{"compound": "InGaZnO4 (amorphous, low density, 5.24 g/cm³)", "system": "O atom (bonded to 2 Ga and 1 Zn; 3.62 Å from the defect) at an O vacancy holding one H (charge +1; as H on metal; the missing O was bonded to 1 Ga and 2 Zn; nearest metals Ga at 1.9 Å, Zn at 2.1 Å, Zn at 2.2 Å, Zn at 3.0 Å and Ga at 3.0 Å)", "method": "r2SCAN", "remark": "such values missed their lab check; a learned potential made the glass; includes a lasting rearrangement of the glass", "oxygen-17 quadrupolar coupling C_Q [MHz]": -4.14, "quadrupole asymmetry parameter η": 0.87}